Computed values

Compound & Symmetry & Functional & Magnetization M [μ_B/atom] \\
\hline
La$_2$Ge$_2$I & P6$_3$/mmc, hexagonal & r2SCAN+rVV10 & 0.00 \\